* C_O with added H near the a-HfO2/a-InGaZnO4 interface, depth in a-InGaZnO4 = 1.0 Å, relative to interface 2: TASK (remark: one site in one model; one charge is only metastable; the glass itself may hold the carrier; the passivant doesn't stay bonded at the defect; includes a wider rearrangement of the stack; an unsure charge correction; the same calculation in HSE06 missed its lab check) E(+7/+6) − EV, with EV of amorphous InGaZnO4 2.56 eV, E(+6/+5) − EV, with EV of amorphous InGaZnO4 -0.15 eV
* zinc-blende SiGe, H_i-Ga_Si, alloy with ordered site occupancy, spin-only moment 1 μ_B at charge state -1, 0 μ_B at charge state -2, higher-energy metastable configuration at charge state -1: DD-r²SCAN + one-dimensional multiphonon theory with HSE06 coupling (remark: one charge is never the lowest (negative U); the pair isn't bound at some charges; depends on the cell's size; from an extrapolated curve; other routes probably dominate; such values missed their lab check badly, and real capture can be far faster) direct multiphonon-emission cross section for valence-band hole capture at 300 K, q = -2 2.6e-18 cm²
* In-Ga-Zn oxide (amorphous, 1:4:1 metal atomic ratio), O atom (neighbours Ga at 1.84 Å (which has 4 O), Ga at 1.87 Å (4 O), Ga at 2.04 Å (6 O)), pristine, quenched model 3, 1 eV broadening, energies calibrated against the measured ZnO peak: r²SCAN with a full core hole (remark: such values missed their lab check; a learned potential made the glass) rising-edge energy at 0.25 Mb in the O K-edge absorption spectrum 532.54 eV, center of mass of the O K-edge XAS spectrum between 528 and 548 eV 538.75 eV, photon energy of the 1st of 2 absorption maxima at the oxygen K edge 535.9 eV, energy of the 2nd of 2 maxima in the oxygen K-edge X-ray absorption spectrum 538.9 eV
* MgO (space group Fm-3m), Ga on Mg's site next to Ga on Mg's site, charge 0: r2SCAN q_Bader(Mg) for one atom 4.4 Å from the defect center 1.68 e, Mg Bader charge (mean of 2 atoms, 4.5 Å from defect centre) 1.67 e